Compound, System, Functional, Remark, Result
conversion of H2O and Al(OH)2(AsH2)(H2O) to AsH3 and Al(OH)3(H2O) in an aqueous medium, "in pure water, 1 M undissociated molecules, continuum solvation only", ωB97M-V/SMD//B3LYP-D4, checked against only a few measurements, ΔG of reaction (25 °C) -86.1 kJ mol⁻¹; electronic energy change of the reaction -66.6 kJ mol⁻¹
aqueous reaction H2O + H16GeSi9 (SMILES [SiH2]1[SiH]2[SiH2][SiH]3[SiH2][SiH]1[SiH2][SiH]([SiH2]2)[GeH2]3) → H18GeOSi9 (SMILES [OH][GeH2][SiH]1[SiH2][SiH]2[SiH2][SiH2][SiH2][SiH]([SiH2]2)[SiH2]1), "in pure water, 1 M undissociated molecules, continuum solvation only", r2SCAN-D4/SMD//B3LYP-D4, checked against only a few measurements, ΔG of reaction (25 °C) 46.6 kJ mol⁻¹
the aqueous reaction CH3COOH + Si(OH)(NHSiH3)3 → Si(OH)(NHSiH3)2(OC(O)(CH3)) + SiH3(NH2), "undissociated molecules at 1 mol/L in pure water, no explicit solvent", ωB97M-V/SMD//B3LYP-D4, checked against only a few measurements, ΔG of reaction (25 °C) -15.2 kJ mol⁻¹; electronic energy change of the reaction -13.8 kJ mol⁻¹
conversion of HBr and Zn(OH)(TeH)(H2O)2 to ZnBr(OH)(H2O)2 and TeH2 in an aqueous medium, "in pure water, 1 M undissociated molecules, continuum solvation only", ωB97M-V/SMD//B3LYP-D4, checked against only a few measurements, ΔG of reaction (25 °C) -50.1 kJ mol⁻¹; electronic energy change of the reaction -48.5 kJ mol⁻¹
conversion of NH2OH and SiH(OH)2(GeH3) to SiH(OH)2(ONH2) and GeH4 in an aqueous medium, "in pure water, 1 M undissociated molecules, continuum solvation only", ωB97M-V/SMD//B3LYP-D4, checked against only a few measurements, ΔG of reaction (25 °C) -100.0 kJ mol⁻¹; electronic energy change of the reaction -96.2 kJ mol⁻¹
the aqueous reaction H2O2 + GeF(OH)2(GeH3) → H2O + GeF(OH)2(OGeH3), "undissociated molecules at 1 mol/L in pure water, no explicit solvent", PBE0-D3(BJ)/SMD//B3LYP-D4, checked against only a few measurements, ΔG of reaction (25 °C) -338.2 kJ mol⁻¹
aqueous-phase reaction of Ga(OH)2(OGaCl2(H2O))(H2O) with HCl to give GaCl3(H2O) and Ga(OH)3(H2O), "in pure water, 1 M undissociated molecules, continuum solvation only", r2SCAN-D4/SMD//B3LYP-D4, checked against only a few measurements, ΔG of reaction (25 °C) -13.1 kJ mol⁻¹
conversion of S(O)2(OH)(OOH) and Ge(OH)(SiH3)3 to H2SO4 and Ge(OH)(SiH3)2(OSiH3) in an aqueous medium, "in pure water, 1 M undissociated molecules, continuum solvation only", ωB97M-V/SMD//B3LYP-D4, checked against only a few measurements, ΔG of reaction (25 °C) -462.9 kJ mol⁻¹; electronic energy change of the reaction -467.5 kJ mol⁻¹
conversion of HF and AlCl2(SbH2)(H2O) to AlFCl2(H2O) and SbH3 in an aqueous medium, "in pure water, 1 M undissociated molecules, continuum solvation only", DLPNO-CCSD(T)/CBS//B3LYP-D4 plus ωB97M-V/SMD solvation, checked against only a few measurements; the continuum hydrates HF too weakly, ΔG of reaction (25 °C) -133.8 kJ mol⁻¹
the aqueous reaction H2O2 + Al(OH)2(NHAlF2(H2O))(H2O) → AlF2(OOH)(H2O) + Al(OH)2(NH2)(H2O), "undissociated molecules at 1 mol/L in pure water, no explicit solvent", PBE0-D3(BJ)/SMD//B3LYP-D4, checked against only a few measurements, ΔG of reaction (25 °C) -2.8 kJ mol⁻¹
conversion of Si(OH)(NH2)3 and H2O2 to NH3 and Si(OH)(NH2)2(OOH) in an aqueous medium, "in pure water, 1 M undissociated molecules, continuum solvation only", LC-ωPBE-D3(BJ)/SMD//B3LYP-D4, checked against only a few measurements, ΔG of reaction (25 °C) -28.3 kJ mol⁻¹
transformation of Si(OH)3(CH2Si(OH)3) into Si(OH)3(CH3) and SiF(OH)3 by reaction with HF under aqueous conditions, "in pure water, 1 M undissociated molecules, continuum solvation only", ωB97M-V/SMD//B3LYP-D4, checked against only a few measurements; the continuum hydrates HF too weakly, ΔG of reaction (25 °C) -126.7 kJ mol⁻¹; electronic energy change of the reaction -113.6 kJ mol⁻¹
"H3PO4 + Cd(OH)(SeH)(H2O)2 = P(O)(OH)2(OCd(OH)(H2O)2) + SeH2 (aqueous, forward reaction)", "in pure water, 1 M undissociated molecules, continuum solvation only", LC-ωPBE-D3(BJ)/SMD//B3LYP-D4, checked against only a few measurements, ΔG of reaction (25 °C) 2.9 kJ mol⁻¹
conversion of Br2 and SiH2(GeH3)2 to GeH3Br and SiH2Br(GeH3) in an aqueous medium, "in pure water, 1 M undissociated molecules, continuum solvation only", DLPNO-CCSD(T)/CBS//B3LYP-D4 plus ωB97M-V/SMD solvation, checked against only a few measurements, ΔG of reaction (25 °C) -249.6 kJ mol⁻¹
the aqueous reaction H3PO4 + In(OH)2(NHInF2(H2O))(H2O) → P(O)(OH)2(OInF2(H2O)) + In(OH)2(NH2)(H2O), "undissociated molecules at 1 mol/L in pure water, no explicit solvent", PBE0-D3(BJ)/SMD//B3LYP-D4, checked against only a few measurements, ΔG of reaction (25 °C) -20.0 kJ mol⁻¹
the aqueous reaction HCl + Cd(OH)(SH)(H2O)2 → H2S + CdCl(OH)(H2O)2, "undissociated molecules at 1 mol/L in pure water, no explicit solvent", LC-ωPBE-D3(BJ)/SMD//B3LYP-D4, checked against only a few measurements, ΔG of reaction (25 °C) -46.0 kJ mol⁻¹